Calculated properties

[r2SCAN+rVV10] Ba10N5Cl4F [No. 166]: energy above hull = 1 meV/atom, cohesive energy = 4.35 eV/atom, density = 5.07 g/cm³